Computed values

PBEsol run on lutetium indium tantalum oxide (LuInTa2O8) in P2, No. 3 finished: ε∞ (isotropic average) = 4.836, n_avg (long-wavelength limit, mean over directions) = 2.199
MEAM (force field) run on face-centered cubic lithium metal, (110) surface, d_slab = 10.7 Å finished: E_surf = 0.4 J/m2
MACE-MPA-0 (machine-learned potential) run on magnesium zinc oxide (MgZn5O6) in C2, No. 5, (100) surface, d_slab = 9.7 Å finished: E_surf = 0.9 J/m2
r²SCAN+rVV10 run on ordered WSe1.5Te0.5 in P3m1, No. 156 finished: calculated largest eigenvalue gap in the neighborhood of the Fermi level = 0.952 eV, calculated electronic gap between occupied and empty levels = 0.952 eV